- suspended 6-cation-layer-thick TiO2 membrane cut parallel to the (112) plane of anatase (I41/amd), surface loading of 1 HCl for every 29 Å² of each face: one-shot HSE06 on r2SCAN+rVV10 orbitals and geometries (remark: not checked against measurements; sensitive to the arrangement of H; one-shot gaps come out too wide in this compound; the k-mesh can miss a band edge) electron affinity (EA) based on the bulk conduction band edge, averaged over the top and bottom surfaces 5.36 eV
- hydroxylated α-cristobalite SiO2(101) with 4.9 single silanols per nm², reaction O-Ru(C5H5)* + H2 → O-RuH* + CpH (co-reactant's ligand exchange; following O-H* + RuCp2 → O-Ru(C5H5)* + CpH; the grafted Ru is bonded to one O and one OH of the surface), lateral cell area of 1.63 nm²: r2SCAN+rVV10 (remark: not checked against measurements) adsorption energy before reaction (negative if bound) -0.42 eV, net reaction energy including product desorption, from separated reactants to separated products 2.77 eV, reaction energy from separated reactants to separated products, best site found 2.68 eV, ΔE_rxn from the separated reactants to the adsorbed products, prior to desorption 0.12 eV, desorption energy of the gaseous product 2.66 eV
- hydroxylated (0001) surface of wurtzite-type ZnO, bearing 5.6 bridging OH groups per square nanometre, reaction OH* + CF3COOH → O2CCF3* + H2O (surface group's replacement), lateral cell area of 1.08 nm²: RPBE//r2SCAN+rVV10 (remark: not checked against measurements; the polar slab has an unscreened field) reaction energy from separated reactants to separated products, best site found -0.94 eV
- interstitial Y in organosilicate glass (SiCOH) with a CH3/Si ratio of 2/3, charge state q = +2, electron chemical potential at midgap, average over the cells' most stable sites: r2SCAN+rVV10 on r2SCAN geometries (remark: not checked against measurements; the glass is a bond-switching model) dissolution energy relative to bulk Y 0.57 eV, solution energy referenced to the isolated Y atom -3.76 eV